Computed values

Compound, Symmetry, Functional, Formation energy [eV per atom]
orthorhombic Sr3AuPO2, Pmm2, r²SCAN, -2.1
rhombohedral Hf3Te5, R-3m, r²SCAN+rVV10, -0.8